compound	system	functional	remark	E_seg at the most stable site vs. the same site type in bulk TiSi2 (negative if bound) [eV]
substitutional Cl (on Ti) at the (113) twin interface in Strukturbericht C54 TiSi2	1.4 solute atoms per nm², with a the shortest axis and c the longest	r2SCAN meta-GGA	not checked against measurements	-3.09